DFT (LDA) gives Cu$_{2}$Pt$_{3}$ in P$\bar{3}$m1, no. 164 a density of states within about 0.2 eV of the Fermi energy of 1.476 states/eV per atom.
DFT (LDA) gives TiMoCAs in P6$_{3}$mc, no. 186 a density of states within about 0.2 eV of the Fermi energy of 0.495 states/eV per atom.
DFT-HSE06 gives CoAu$_{5}$ in Cmmm, no. 65 (remark: not the ground state) a density of states within about 0.2 eV of the Fermi energy of 0.250 states/eV per atom, a near-E$_{F}$ spin polarization of -11.94 % and a maximum local spin moment of 2.096 μ_B.
DFT-PBEsol predicts that Mo2Si3C5 in R3m (+2% biaxial strain in the (0001) plane) has a density of states within about 0.2 eV of the Fermi energy of 0.345 states/eV per atom, a strain energy of 11.76 meV per atom and a direction-averaged in-plane stress σ$_{ip}$ (positive for tension) of 8.172 GPa.
AM05 predicts that PtAu$_{2}$ in C2/m, no. 12 has a density of states within about 0.2 eV of the Fermi energy of 0.530 states/eV per atom.
MN15-L gives Ba2MoO4 in I4/mmm a density of states within about 0.2 eV of the Fermi energy of 0.373 states/eV per atom.
r2SCAN+SOC gives WV$_{3}$C$_{4}$ in Pmm2, no. 25 (on the lattice of WMo3C4) a density of states within about 0.2 eV of the Fermi energy of 0.935 states/eV per atom.
optB88-vdW predicts that RuB in P$\bar{6}$m2, no. 187 (+2% biaxial strain in the (10-10) plane) has a density of states within about 0.2 eV of the Fermi energy of 0.300 states/eV per atom, an average v$_{F}$ of 6.198 10⁵ m/s, a strain energy of 15.88 meV per atom and a direction-averaged in-plane stress σ$_{ip}$ (positive for tension) of 11.97 GPa.
DFT-HSE06 gives ordered Cr$_{3}$Al$_{0.5}$Ga$_{0.5}$N in Fm$\bar{3}$m, no. 225 a density of states within about 0.2 eV of the Fermi energy of 0.640 states/eV per atom.
DFT-r2SCAN gives TaPtAl in I4mm a density of states within about 0.2 eV of the Fermi energy of 0.298 states/eV per atom, an average v$_{F}$ of 4.504 10⁵ m/s, a Drude ħω_p (rms average over x, y and z) of 3.680 eV, a bare in-plane plasma frequency ω$_{p}$,ab of 3.723 eV, an intraband plasma energy for polarisation parallel to the c axis of 3.592 eV and a direction-averaged ρλ of 20.33 10⁻¹⁶ Ω m².
LDA (VWN) gives Ag3Al in Cmmm (on the lattice of Zn3Al) a density of states within about 0.2 eV of the Fermi energy of 0.273 states/eV per atom.
DFT-r2SCAN predicts that HfNi$_{2}$P$_{2}$ in I4/mmm, no. 139 has a density of states within about 0.2 eV of the Fermi energy of 0.305 states/eV per atom.
rev-vdW-DF2 predicts that Nb$_{2}$P$_{3}$ in P$\bar{6}$m2, no. 187 has a density of states within about 0.2 eV of the Fermi energy of 0.603 states/eV per atom.
DFT-PBEsol predicts that NbMo$_{3}$ in P4$_{2}$/mmc, no. 131 has a density of states within about 0.2 eV of the Fermi energy of 0.731 states/eV per atom, a Hill-averaged shear modulus G$_{H}$ of 71.77 GPa, a Young's modulus (Voigt–Reuss–Hill average) of 196.5 GPa, an elastic constant C$_{11}$ of 443.0 GPa, an elastic constant C$_{12}$ of 162.3 GPa and an elastic constant C$_{13}$ of 152.0 GPa.
DFT-PBEsol predicts that Co$_{4}$Zn in I4/m, no. 87 (at 12 GPa) has a density of states within about 0.2 eV of the Fermi energy of 1.118 states/eV per atom, a near-E$_{F}$ spin polarization of -63.79 % and a maximum local spin moment of 1.468 μ_B.
DFT-HSE06 gives Ni$_{2}$Al in Cmc2$_{1}$, no. 36 a density of states within about 0.2 eV of the Fermi energy of 0.386 states/eV per atom.
MS2 predicts that Sc$_{2}$AlHg in Fm$\bar{3}$m, no. 225 (on the lattice of Sc2AlIn) has a density of states within about 0.2 eV of the Fermi energy of 0.749 states/eV per atom and an average v$_{F}$ of 3.236 10⁵ m/s.
HSE12s gives Si5C in P3m1 (on the lattice of Ge5C) a density of states within about 0.2 eV of the Fermi energy of 0.025 states/eV per atom.
DFT-HSE06 predicts that W$_{3}$Se$_{4}$Te$_{2}$ in P$\bar{3}$m1, no. 164 has a density of states within about 0.2 eV of the Fermi energy of 0.218 states/eV per atom.
TM predicts that Zr2GeSi2 in C2/c has a density of states within about 0.2 eV of the Fermi energy of 0.323 states/eV per atom.
DFT-HSE06 gives ordered W$_{0.625}$Mo$_{0.375}$ in Pm, no. 6 a density of states within about 0.2 eV of the Fermi energy of 0.299 states/eV per atom.
HISS gives VNi$_{2}$Ga in P4/mmm, no. 123 a density of states within about 0.2 eV of the Fermi energy of 0.620 states/eV per atom and an average v$_{F}$ of 3.975 10⁵ m/s.
DFT-PBEsol predicts that CdCuZn$_{2}$ in P4/mmm, no. 123 (on the lattice of AgCuZn2) has a density of states within about 0.2 eV of the Fermi energy of 0.164 states/eV per atom, a Drude ħω_p (rms average over x, y and z) of 8.370 eV, a bare in-plane plasma frequency ω$_{p}$,ab of 8.701 eV, an intraband plasma energy for polarisation parallel to the c axis of 7.663 eV, a direction-averaged ρλ of 10.70 10⁻¹⁶ Ω m² and an ab-plane ρ × λ of 9.996 10⁻¹⁶ Ω m².
AM05 predicts that Ti2NbAl2 in Amm2 (on the lattice of Ti2VAl2) has a density of states within about 0.2 eV of the Fermi energy of 0.861 states/eV per atom.